| formula | space group | system | method | result |
|---|---|---|---|---|
| Cd3S2Te | P-3m1 | (11-20) surface, 4.0 Å film | PBE | valence band maximum below the vacuum level 5.7 eV |
| GaAlSe3 | Cc | - | MACE-MPA-0 (machine-learned potential) | formation energy per atom -0.7 eV atom⁻¹ |